r2SCAN+rVV10 gives Sn2(BF4)F3 in Pnma an elastic constant (C44) of 2.4 GPa, an elastic constant (C55) of 11.0 GPa and an elastic constant (C66) of 4.5 GPa.
DFT-r2SCAN predicts that In₄Ru in #229 has a colour CIELAB (L*) of 79, a colour CIELAB (a*) of -4, a colour CIELAB (b*) of 0.00 and a colour CIELAB (C*) of 4.